DFT results

## tetragonal Nd2BaS4 in I-42d
r2SCAN results
remark: 4f levels left out
computed Kane energy E_P of the lowest direct interband transition: 0.10 eV

## monoclinic Sr3Si2As4 in C2/c, gap: HSE06, wavelength: 589, thickness: 500
r2SCAN results
computed Kane energy E_P of the lowest direct interband transition: 0.00 eV